Computed values

the gas-phase ion-pair formation e⁻ + Nb(O)HEt2 → Nb(O)HEt⁻ (rearranged) + C2H5⁺ + e⁻ by ωB97M-V//ωB97X-D3(BJ) (remark: not checked against measurements) → reaction threshold energy from thermochemistry at 0 K 9.75 eV
m-ZrO2 (P21/c), in-plane cell vectors of the polar phase's (011) plane scaled by -1% biaxial strain, own orientation of lowest energy by HSE06 on r2SCAN+rVV10 geometries (remark: not checked against measurements) → offset of the highest occupied level from that of the polar Pca2_1 film, aligned at the anions -0.12 eV, CBO with respect to the polar Pca21 film, aligned at the anions -0.16 eV
interstitial O near the a-ZrO2/a-Al2O3 interface, in a-ZrO2, 4.3 Å from interface 1, nearest neighbours 1 O + 2 Zr (q = +2) and 3 Zr (q = -2) by HISS (remark: one site in one model; includes a wider rearrangement of the stack; the defect moves or rebonds away from this site; its depth differs with its charge; the same calculation in HSE06 missed its lab check) → E(+2/0) − E_V, with E_V of amorphous ZrO2 1.53 eV
Si(100)-(2×1), with one H on each dimer atom, etch step H2O2(g) → H2O (near the surface, with no covalent bond to it) + O (on the site's neighbour Si and a further Si), with the surface's Si-Si and P-Si parted (the first reaction of H2O2 near the Si-Si back bond of (*Si)2(*SiH)SiH; doped with P; P in place of a subsurface Si, two bonds from the site), 1.18 nm² cell by HSE06-D3(BJ)//r2SCAN+rVV10 (remark: not checked against measurements; a state is metallic, and so sensitive to the k-mesh; for very heavy doping, and the dopant's effect is uncertain by about 0.1 eV; its electronic state is in doubt) → E_rxn (product minus isolated reactants) -3.77 eV
an adlayer of NO on Al/Cu-terminated η2-CuAl(001) (axes b < c < a), 1.23 nm² cell by rev-vdW-DF2 (remark: the surface itself rearranges) → work function at an adsorbate density of 4.1 nm⁻² 5.30 eV, Bader net charge per adsorbed species (mean) at 4.1/nm² -2.17 e
an O vacancy with added Cl near the interface of orthorhombic HfO2(100) on amorphous SiO2, 0.3 Å into the orthorhombic HfO2 from interface 1 by HSE06 (remark: one site in one model; this method missed its lab check) → Fermi-contact term A_iso for Si-29, atom of highest spin density, q = 0 -1397.1 MHz
surface reaction Si3H8(ads) → SiH3SiH2SiH2(ads) + H(ads) on Co/Si-terminated CoSi(100) with 13.7 Si adatoms per nm², 1.17 nm² of surface per periodic cell by rev-vdW-DF2 → stretched Si-H bond length in the TS geometry (bond breaking) 1.73 Å, magnitude of the imaginary vibrational wavenumber at the saddle point, slab kept rigid 219 cm-1, net QTAIM charge on the adsorbate in the transition state -0.30 e, zero-point energy correction to the forward activation energy -0.08 eV
monoclinic HfO2, complex of Hf-site La and Hf-site Sn (La(Hf)–Sn(Hf)), charge -1, atom: O with 1 Sn at 1.97 Å, 1 Hf at 2.06 Å and 1 La at 2.26 Å, 2.0 Å from the defect by PBEsol ΔSCF on r2SCAN geometries (remark: such values missed their lab check) → O 1s BE shift referenced to the same crystallographic site in the pristine host -0.35 eV, O 1s binding energy minus its site-averaged value in the defect-free lattice -0.59 eV
structurally distorted (100)-oriented cubic TaN with a bare surface, surface N atom (bonded to 4 Ta, and to Si of the adsorbate; 0.3 Å above the adsorbate-free surface's top heavy atom) beside intact adsorbed Si2Cl6, coverage = 0.65/nm2 by RPBE ΔSCF on r2SCAN+rVV10 geometries (remark: its lab check passed, but had no case like this; the thin slab distorts; the surface is metastable, as it has a lower form; partly dissociated, with a bond stretched by over 18%; the slab is probably too thin, so it may be 0.4 eV off) → N 1s BE (vs. E_F, one-point calibration to experiment) 397.98 eV, N 1s chemical shift referenced to the substrate's own N 1s line -0.47 eV
amorphous Ga-Zn oxide (Ga:Zn = 2:1), O atom (bonded to 1 Ga and 2 Zn; to 2 Ga and 2 Zn without the defect; 3.55 Å from the defect) at interstitial H (charge -1; as a hydroxyl; nearest metals Zn at 2.3 Å, Ga at 2.4 Å, Zn at 2.9 Å, Ga at 2.9 Å and Ga at 3.1 Å) by r2SCAN (remark: not checked against measurements; a learned potential made the glass; metals trap two of the electrons; includes a lasting rearrangement of the glass; without the cell's charged background, about 0.2 eV higher per unit of positive charge; with the core hole its sign may differ) → initial-state oxygen 1s core-electron binding energy minus its mean value in the film without defects -0.60 eV, initial-state O 1s core-level binding energy shift relative to the same atom in the defect-free structure -0.52 eV
aqueous Si-Cl scission on post-halogen-etch Si (SiH(SiH3)2-Cl cluster) with F⁻ as the attacking species, 3 additional explicit H₂O, etchant at 1 mol L⁻¹, associative reaction path by ωB97M-V/SMD//B3LYP-D4 (remark: this method missed its lab check; no saddle was found, so a constrained structure stands in for it) → Gibbs energy of the Si–Cl cleavage transition state (TS2) at 25 °C measured from the reactants at infinite separation -30.8 kJ mol⁻¹
a shorted capacitor of tetragonal (P4mm) PbTiO3 (001) between Ni-ended NiAl(001) electrodes, 16 cation planes thick, ending in TiO2 below and PbO above, CsCl-type NiAl strained to fit the film, abrupt single-domain model, polarized toward the top interface by RPBE on r2SCAN+rVV10 geometries (remark: the same calculation in HSE06 missed its lab check) → electron SBH at the interface on the tail side of the polarization vector 0.87 eV, E_C − E_F at the interface that the polarisation points towards 0.33 eV, Φ_p (P pointing away from the interface) 0.89 eV, hole injection barrier at the electrode to which the polarization points 1.43 eV
gaseous Pt(CO)3(SMe2), name: tricarbonyl(dimethyl sulfide)platinum by binary-encounter-Bethe (BEB) theory on Hartree-Fock orbitals with an ωB97M-V threshold (remark: not checked against measurements) → Maxwellian-averaged ionization rate coefficient at an electron temperature of 2 eV 7.3e-16 m³/s, Maxwellian-averaged ionization rate coefficient at an electron temperature of 3 eV 4.8e-15 m³/s, Maxwellian-averaged ionization rate coefficient at an electron temperature of 5 eV 2.8e-14 m³/s, Maxwellian-averaged ionization rate coefficient at an electron temperature of 10 eV 1.4e-13 m³/s
AlN (wurtzite), Hf content 6.25% of cation sites, compensating cation vacancies 2.08% of cation sites, ε = +2% (biaxial), (0001) film, Al44Hf3N48 SQS supercell, collective wurtzite-to-wurtzite inversion via the layered-hexagonal geometry by PBEsol (remark: not checked against measurements) → energy barrier to polarisation reversal, ΔE_b 190.8 meV per formula unit, ΔE(reversed − initial), same dopant site occupancy 1.5 meV per formula unit, spontaneous polarisation along c, taken as half the switched charge 116.7 μC/cm²
(101) surface of α-cristobalite SiO2 with a single-silanol density of 4.9 nm⁻², etch step (*NH)(*O)2SiF + HF(g) + H2O(g) → (*NH)(*O)SiF2 + *OH + H2O(g) (HF breaking the Si-O back bond, with H2O as the proton's relay; NH in place of one of the site's O neighbours), computational cell spanning 1.63 nm² in the surface plane by RPBE//r2SCAN+rVV10 (remark: r2SCAN+rVV10 missed its lab check on barriers) → reaction barrier measured from the adsorbed initial state 1.65 eV, E(TS) − E(separated reactants) 0.89 eV, activation energy of the reverse reaction starting from the adsorbed products 0.75 eV
anatase TiO2 supercell of 16 formula units with 1 Sc substituting for Ti and 1 Cl for O, lowest-energy ordering sampled, stress-free Pm structure by r2SCAN+rVV10 (remark: not checked against measurements) → average bond length at the Ti sites 1.944 Å, min. Ti bond length 1.799 Å, effective number of nearest neighbors around Ti 5.7, Δr_max(Ti) from the ideal site 0.23 Å, average bond length at the Sc sites 2.069 Å, min. Sc bond length 2.002 Å
O2 on clean Re(0001), undissociated, 0.95 molecules/nm² by RPBE (remark: at best metastable, as a reacted form is lower in r2SCAN+rVV10) → shortest adsorbate–surface O–Re distance 1.81 Å
hexagonal Pd2Si [P-62m, No. 189], Pd-site Cr (Cr(Pd)), lowest-energy inequivalent site by optB86b-vdW on r2SCAN geometries (remark: not checked against measurements) → Cr impurity formation energy, referenced to bulk Cr and bulk Pd 1.40 eV
GeSe2 in the amorphous state, one HF molecule by transition-state theory on rev-vdW-DF2 on r2SCAN+rVV10 geometries (remark: not checked against measurements; a learned potential made the glass; may hold only below about 10^4 Pa; uncertain by an order of magnitude or more; a real film may be far more permeable; in some cells a lower path may be missing, or what the saddle joins is unconfirmed, or the top is approximate, as no saddle converged) → decadic logarithm of the gas permeability coefficient in mol/(m s Pa), low-concentration limit, 25 °C, median of 5 model cells -15.9
oxidative addition of CH3CH2I at the Ir centre of Ir(Me-amd)(CO) in the gas phase to yield Ir(Me-amd)(C2H5)I(CO), Me-amd: N,N'-dimethylacetamidinate by PW6B95-D3(BJ)//ωB97X-D3(BJ) (remark: the same calculation in ωB97M-V missed its lab check on transition metals' reaction enthalpies) → reaction enthalpy ΔH_r (298 K) -236.7 kJ mol⁻¹
wurtzite GaN with Ca on 8.33% of the cation sites and Hf on 8.33% of the cation sites, (0001) film at -2% biaxial strain, one quasi-random Ga40Ca4Hf4N48 cell by r2SCAN+rVV10 → Bader charge of Ca (average) 1.45 e
In2O3 in the amorphous state, O atom (bonded to 4 In; 3.25 Å from the defect) at an O vacancy holding two H (charge +2; as one H on metal and a hydroxyl; the missing O was bonded to 3 In; nearest metals In at 2.2 Å, In at 2.3 Å, In at 2.4 Å, In at 3.2 Å and In at 3.2 Å) by HSE06 on r2SCAN geometries (remark: such values missed their lab check; a learned potential made the glass) → C_Q (e²qQ/h) of ¹⁷O -3.07 MHz
tetragonal perovskite BaTiO3, Ba-site Er (Er(Ba)) by DD-RSH-CAM (remark: the perfect host is probably unstable at 0 K; a further charge may be stable; this method missed its lab check) → highest thermodynamically stable charge state 1 e, lowest value of q among the stable charge states 0.00 e
amorphous oxide of Ga and Zn in the atomic ratio 5:1, Ga atom (bonded to 5 O at 1.84 to 2.06 Å), quenched, defect-free, sample ID 4 by LAK on r2SCAN geometries (remark: such values missed their lab check; a learned potential made the glass) → ⁷¹Ga quadrupolar coupling constant C_Q -11.4 MHz